DFT results

At the r2SCAN+rVV10 level, I-42d CuInTe2(110) on F-43m CdSe(110) shows a valence offset (film less substrate) of 1.22 eV.